1. Ca2MgTaO5F (space group Pc): DFT-r2SCAN V/N 12.0 A^3/atom
2. NaAlSi (space group P4/nmm): DFT-r2SCAN crystal density 2.11 g/cm3, energy above the convex hull of competing phases -103 meV atom⁻¹, cohesive energy 3.27 eV/atom, density of states at the Fermi level 0.13 per eV per atom
3. CsKSi2 (space group P23): DFT-r2SCAN ε∞ (r2SCAN) 5.47
4. Sr10(O2)(PO4)6 (space group P-6): DFT-r2SCAN crystal density 4.07 g/cm3, energy above the convex hull of competing phases 14 meV atom⁻¹, cohesive energy 5.75 eV/atom
5. A15 Ta3Si (space group Pm-3n): DFT-r2SCAN E_form -0.30 eV/atom [experimental value: Ta3Si (P42/n): formation enthalpy = -37 kcal/mol (298 K)]
6. Mg2ZnO3 (space group P4/mmm): DFT-HSE06 calculated minimum vertical gap between the valence and conduction bands 5.08 eV
7. Pd2B (space group Pnnm): DFT-r2SCAN calculated electronic band gap 0.00 eV
8. Ba4Ti6CO13 (space group I4/mmm): DFT-r2SCAN E_form -3.14 eV/atom
9. ScAl (space group P4mm): DFT-r2SCAN V/N 19.3 A^3/atom
10. Sr12Mg2ZrAs8Te4 (space group P2): HSEsol E_form -1.41 eV/atom
11. Bi2GaTiVO9 (space group Cm): r2SCAN+rVV10 shear modulus G 48 GPa, Young modulus 123 GPa
12. Ca3Ag2Ga9 (space group Immm): OFR2 V/N 18.8 A^3/atom